## a-SiO₂ slab with 4.1 surface OH per nm², bis(ethylcyclopentadienyl)ruthenium adsorbed on a full inhibitor layer of trimethoxy(propyl)silane (bound by Si(nPr)(OMe)3 + H* → SiC5H13O2* + CH4O; 2.8 per nm²), cell footprint 1.45 nm²
optB88-vdW//r2SCAN+rVV10 results
remark: not checked against measurements; one patch of a glass that a learned potential made; the slab has a lower form
molecular adsorption energy (negative if bound): -0.86 eV

## clean W(110), hexanethiol adsorbed, cell footprint 1.13 nm²
RPBE//r2SCAN+rVV10 results
remark: not checked against measurements
molecular adsorption energy (negative if bound): -0.66 eV

## amorphous Si₃N₄ with surface densities of 4.3 NH₂ and 4.3 NH per nm², Mo(CO)6 adsorbed on a full inhibitor layer of pivalic acid (bound by tBuCOOH + NH2* → C5H9O2* + NH3; 3.4 per nm²), less one molecule per cell,, cell footprint 1.16 nm²
r2SCAN+rVV10 results
remark: not checked against measurements; one patch of a glass that a learned potential made; the slab has a lower form
molecular adsorption energy (negative if bound): -0.58 eV

## pristine (100) surface of TiN, tetrakis(ethylmethylamido)hafnium adsorbed, cell footprint 1.16 nm²
r2SCAN+rVV10 results
remark: not checked against measurements; crowded by its periodic images
molecular adsorption energy (negative if bound): -2.88 eV

## a-Al₂O₃ slab with 7.2 surface OH per nm², butyltrihydroxysilane adsorbed, cell footprint 1.11 nm²
ωB97M-V//r2SCAN+rVV10 results
remark: not checked against measurements; one patch of a glass that a learned potential made; the slab has a lower form
molecular adsorption energy (negative if bound): -2.02 eV

## clean Ru(0001), HfCl4 adsorbed on a full inhibitor layer of aniline (bound by aniline → C6H6N* + ½ H2; 1.9 per nm²), less one molecule per cell,, cell footprint 1.57 nm²
r2SCAN+rVV10 results
remark: not checked against measurements
molecular adsorption energy (negative if bound): -3.45 eV

## amorphous HfO2 with 6.7 OH per nm², iodoethane adsorbed, 1.19 nm² cell
ωB97M-V//r2SCAN+rVV10 results
remark: not checked against measurements; one patch of a glass that a learned potential made
molecular adsorption energy (negative if bound): -0.92 eV

## bare Cu(111), bis(cyclopentadienyl)cobalt adsorbed on a full inhibitor layer of aniline (bound by aniline → C6H6N* + ½ H2; 5.4 per nm²), 1.48 nm² cell
optB88-vdW//r2SCAN+rVV10 results
remark: not checked against measurements
molecular adsorption energy (negative if bound): -0.77 eV

## clean Mo(110), (benzene)(1,3-cyclohexadiene)ruthenium adsorbed, cell footprint 1.12 nm²
RPBE//r2SCAN+rVV10 results
remark: not checked against measurements; crowded by its periodic images; the adsorbed molecule has a nearly broken bond
molecular adsorption energy (negative if bound): -1.91 eV